At the PBEsol level, Tm(SeO3)F (P21/c, no. 14) shows a f-electron excitation energy to the unoccupied bands in the Hubbard-I approximation of 7.3 eV.
According to PBEsol, SmThN2 (R-3m) has a f-electron excitation energy to the unoccupied bands in the Hubbard-I approximation of 5.1 eV.